Simulation summary

* triclinic ordered Li₃PTe₁.₅Se₂.₅ (P1, no. 1): BLYP V/N 28 Å³/atom
* monoclinic Ni₄Pt₁₁CoFe₁₆ (Cm, no. 8): PBEsol density of states N(E) averaged over approximately EF ± 0.4 eV 0.848 states/eV per atom, degree of spin polarisation around EF -25.06 %, highest spin moment of any atom 2.838 μB
* tetragonal ordered Sc₃In₀.₅Ga₀.₅ (P4/mmm, no. 123), Nb incorporated on the Sc sublattice (next to 4 In and 8 Sc), 1 in 24: r2SCAN+SOC density of states N(E) averaged over approximately EF ± 0.4 eV 1.286 states/eV per atom
* trigonal CdTlSbBr₆ (P312, no. 149): HSE06 calculated VBM–CBM gap 3.3 eV
* monoclinic TlSbF₆ (C2/m, no. 12), (1 0 0) surface plane, 7.6 Å film: HSE12s (remark: doubtful: it includes the strain energy of another functional's geometry) surface energy per unit area 0.0 J/m^2
* monoclinic Ni₆Pt₂Fe (C2/m, no. 12), (0 0 1) surface plane, 14.4 Å film: r2SCAN ⟨dNN⟩ 2.456 Å, height difference between the highest and lowest nuclei in the film 13.41 Å, shortest interatomic distance 2.428 Å
* rock-salt GaTe (Fm-3m), Pt substituting for Ga, 1 in 27: r2SCAN (remark: doubtful) substitution energy E_sub -0.8 eV
* monoclinic AlAg₂ (C2/c, no. 15), (0 0 1) surface plane, 11.5 Å film: MGGAC work function φ 4.7 eV
* Y2FeNiGe4 (Amm2), (010) surface, 6.1 Å film: PBEsol (remark: doubtful) magnetic moment 0.1 μB per atom
* Ta7VC8 (P-1), B substituting for C (site 4 of 4), 1 in 16: HISS (remark: doubtful: the cell isn't fully relaxed) density of states N(E) averaged over approximately EF ± 0.4 eV 0.258 states/eV per atom
* Ge3SiC4 (Cm): HSE06 calculated VBM–CBM gap 0.5 eV
* trigonal ordered Sc₀.₂₅In₀.₂₅Al₀.₅N (P3m1, no. 156), neutral In-on-Sc antisite (site 2 of 2), 48-atom cell: GW (G0W0 from r2SCAN) calculated widest band gap in the vicinity of the Fermi level 1.937 eV, calculated ε(lowest unoccupied) − ε(highest occupied) 1.937 eV
* delta-MoN (P6₃mc, no. 186), Ge incorporated on the Mo sublattice (site 1 of 2), 1 in 16: PET-OMAD-S (machine-learned potential) substitution energy E_sub 3.8 eV
* orthorhombic AgIr₃La₂Sb₄ (C222, no. 21), As incorporated on the Sb sublattice (site 3 of 3), 1 in 12: PBEsol density of states N(E) averaged over approximately EF ± 0.4 eV 0.480 states/eV per atom
* rhombohedral AuBa₂N (R3m, no. 160): PBEsol (remark: doubtful) conduction-band effective mass 0.24 m_e
* monoclinic Bi₂NiF₈ (C2/m, no. 12): HISS (remark: not the ground state; doubtful) directional harmonic mean hole mass ⟨1/mh*⟩⁻¹ 4.246 m_e
* orthorhombic Y₂SrO₄ (Cmcm, no. 63), Ba incorporated on the Sr sublattice, 1 in 4: r2SCAN unit-cell parameter a 3.382 Å, b 11.19 Å, lattice parameter c 11.18 Å, average bond length at the dopant site (6 nearest neighbors) 2.684 Å, ΔV_atom/V_atom 1.657 %
* Hf5Te4 (I4/m), (110) surface, 22.5 Å film: PBEsol density of states N(E) averaged over approximately EF ± 0.2 eV 0.522 states/eV per atom
* Zr4Ta2Si3C2 (C2): MACE-MPA-0 (machine-learned potential) enthalpy of mixing ΔH_mix from the C2/m end members Zr₄Ta₂C₅ and Zr₄Ta₂Si₅ 190.5 meV per atom
* Sn2Cd2PbSeTe4 (Cmmm): r2SCAN V/N 30 Å³/atom
* FeAl6 (Cmcm), Sn substituting for Fe, 1 in 4: r2SCAN+rVV10 density of states N(E) averaged over approximately EF ± 0.4 eV 0.403 states/eV per atom
* tetragonal Zn₄NiZr₅ (P4/mmm, no. 123), (1 1 0) surface plane, 9.2 Å film: PBEsol surface energy per unit area 1.8 J/m^2
* cubic SnInTa₆ (Pm3̄, no. 200): HSE06 density of states N(E) averaged over approximately EF ± 0.4 eV 0.955 states/eV per atom
* orthorhombic NiYMg₂ (Cmcm, no. 63): r2SCAN unit-cell parameter a 4.043 Å, b 9.948 Å, lattice parameter c 8.217 Å, volumetric mass density 3.944 g cm⁻³, ⟨dNN⟩ 2.744 Å, shortest interatomic distance 2.704 Å
* CuAu-ordered GaP₀.₅As₀.₅, under +1% of biaxial strain in the (001) plane: PBEsol+D3 calculated widest band gap in the vicinity of the Fermi level 1.081 eV, calculated ε(lowest unoccupied) − ε(highest occupied) 1.081 eV [experiment: unstrained GaP0.5As0.5 (alloy, F-43m): band gap = 2.05 eV]
* InO (I4/mmm), Pb substituting for In, 10% Pb: PBEsol (remark: doubtful: the moment doesn't fit the electron count, so bands are partly filled on this k-mesh) net magnetic moment of the simulation cell (spin only) 0.556 μB, highest spin moment of any atom 0.062 μB
* Ca5Ag4Zn, (101) film, about 7 Å thick ({510} on the underlying cubic axes): r2SCAN work function φ 3.2 eV
* EuPt4In (F-43m), Y substituting for Eu, 1 in 4: HSE06 (remark: doubtful: it includes the strain energy of another functional's geometry) substitution energy E_sub -1.1 eV
* triclinic CdSb₆S₈I₄ (P1̄, no. 2), neutral S self-interstitial, 38-atom cell: DD-RSH-CAM (remark: doubtful: this method may have relaxed the cell to another structure than the given one) calculated widest band gap in the vicinity of the Fermi level 1.901 eV, calculated ε(lowest unoccupied) − ε(highest occupied) 1.901 eV
* tetragonal SnZnTi₂ (I4/mmm, no. 139): HSE06 density of states N(E) averaged over approximately EF ± 0.4 eV 0.506 states/eV per atom
* orthorhombic Si₃Ge₂Sn (Pmm2, no. 25), Sb incorporated on the Sn sublattice (site 1 of 2), 1 in 4: HSE06 calculated widest band gap in the vicinity of the Fermi level 0.553 eV, calculated ε(lowest unoccupied) − ε(highest occupied) 0.000 eV
* Sr4Ta3NbO14 (Amm2): SevenNet-l3i5 (machine-learned potential) formation energy -3.0 eV per atom